Simulation summary

## ScAl [Pm-3m], vacancy-mediated rhenium diffusion, initial Re substitution on the Sc sublattice with an Sc vacancy, most stable pair places Re on an Al site, chemical-potential bounds set by the pure elements or zero vacancy formation energy, no other compounds considered
r2SCAN meta-GGA results
remark: this method missed its lab check; diffusion in real samples may be far faster
activation energy of diffusion with equilibrium vacancies, Sc-rich: 2.47 eV
activation energy of diffusion with equilibrium vacancies, Al-rich: 1.48 eV

## TiN (titanium(III) nitride) [Fm-3m], vacancy-mediated hafnium diffusion, substitutional on the Ti site, paired with a Ti vacancy, chemical potentials limited by the elemental phases or spontaneous vacancy formation, competing compounds neglected
r2SCAN meta-GGA results
remark: this method missed its lab check; diffusion in real samples may be far faster
activation energy of diffusion with equilibrium vacancies, Ti-rich: 6.78 eV
activation energy of diffusion with equilibrium vacancies, N-rich: 4.57 eV

## RuTi [Pm-3m], vacancy-mediated nickel diffusion, substitutional on the Ru site, paired with a Ru vacancy, chemical potentials limited by the elemental phases or spontaneous vacancy formation, competing compounds neglected
RPBE on r²SCAN geometries results
remark: the same calculation in r2SCAN missed its lab check; an upper bound; diffusion in real samples may be far faster
activation energy of diffusion with equilibrium vacancies, Ru-rich: 6.16 eV
activation energy of diffusion with equilibrium vacancies, Ti-rich: 4.68 eV

## Ru2Al3 [I4/mmm], vacancy-mediated scandium diffusion, substitutional on the Ru site, paired with a Ru vacancy, chemical potentials limited by the elemental phases or spontaneous vacancy formation, competing compounds neglected
RPBE on r²SCAN geometries results
remark: the same calculation in r2SCAN missed its lab check; a structure wasn't relaxed in its final electronic state; an upper bound; diffusion in real samples may be far faster
activation energy of diffusion with equilibrium vacancies, Ru-rich: 4.81 eV
activation energy of diffusion with equilibrium vacancies, Al-rich: 3.12 eV

## Ti2AlN [P6_3/mmc], vacancy-mediated gold diffusion, substitutional on the Al site, paired with V_Al
PBEsol on r²SCAN geometries results
remark: the same calculation in r2SCAN missed its lab check; diffusion in real samples may be far faster
Q with thermal equilibrium vacancies (relative to bulk Al): 3.94 eV

## TiSi [Pnma], Pd migration by the vacancy mechanism, on Ti's site, paired with a vacancy of Ti, axes b < c < a, rich limits set by the pure elements or spontaneous vacancies, ignoring other compounds
RPBE on r²SCAN geometries results
remark: the same calculation in r2SCAN missed its lab check; diffusion in real samples may be far faster
activation energy of diffusion with equilibrium vacancies, Ti-rich: 5.74 eV
activation energy of diffusion with equilibrium vacancies, Si-rich: 4.26 eV

## IrSi (iridium monosilicide) [Pnma], silicon diffusion via vacancies, host-atom diffusion, axes with c > a > b, element-rich limits at μi = μi(pure element) or where a vacancy formation energy reaches zero, other compounds neglected
optB86b-vdW on r²SCAN geometries results
remark: the same calculation in r2SCAN missed its lab check; diffusion in real samples may be far faster
activation energy of diffusion with equilibrium vacancies, Ir-rich: 3.31 eV
activation energy of diffusion with equilibrium vacancies, Si-rich: 4.60 eV

## OsAl [Pm-3m], vacancy-mediated gallium diffusion, substitutional on the Os site, paired with an Os vacancy, chemical potentials limited by the elemental phases or spontaneous vacancy formation, competing compounds neglected
r2SCAN meta-GGA results
remark: this method missed its lab check; an upper bound; diffusion in real samples may be far faster
activation energy of diffusion with equilibrium vacancies, Os-rich: 4.27 eV
activation energy of diffusion with equilibrium vacancies, Al-rich: 3.39 eV

## TiC [Fm-3m], Be migration by the vacancy mechanism, on Ti's site, paired with a vacancy of Ti, rich limits set by the pure elements or spontaneous vacancies, ignoring other compounds
RPBE on r²SCAN geometries results
remark: the same calculation in r2SCAN missed its lab check; a lower path may be missing; may be too low, as another hop didn't converge; diffusion in real samples may be far faster
activation energy of diffusion with equilibrium vacancies, Ti-rich: 7.44 eV
activation energy of diffusion with equilibrium vacancies, C-rich: 6.94 eV

## HfC (hafnium(IV) carbide) [Fm-3m], vacancy-mediated antimony diffusion, substitutional on the Hf site, paired with a Hf vacancy, chemical potentials limited by the elemental phases or spontaneous vacancy formation, competing compounds neglected
RPBE on r²SCAN geometries results
remark: the same calculation in r2SCAN missed its lab check; a lower path may be missing; diffusion in real samples may be far faster
activation energy of diffusion with equilibrium vacancies, Hf-rich: 10.51 eV
activation energy of diffusion with equilibrium vacancies, C-rich: 9.39 eV

## TaN [P-62m], Li migration by the vacancy mechanism, on Ta's site, paired with a vacancy of Ta, rich limits set by the pure elements or spontaneous vacancies, ignoring other compounds
optB86b-vdW on r²SCAN geometries results
remark: the same calculation in r2SCAN missed its lab check; may not be converged with the cell's size; a structure wasn't relaxed in its final electronic state; diffusion in real samples may be far faster
activation energy of diffusion with equilibrium vacancies, Ta-rich: 7.39 eV
activation energy of diffusion with equilibrium vacancies, N-rich: 4.71 eV

## MoP (molybdenum monophosphide) [P-6m2], vacancy-mediated nickel diffusion, substitutional on the P site, paired with a P vacancy, chemical potentials limited by the elemental phases or spontaneous vacancy formation, competing compounds neglected
optB86b-vdW on r²SCAN geometries results
remark: the same calculation in r2SCAN missed its lab check; an upper bound; diffusion in real samples may be far faster
activation energy of diffusion with equilibrium vacancies, Mo-rich: 3.60 eV
activation energy of diffusion with equilibrium vacancies, P-rich: 4.97 eV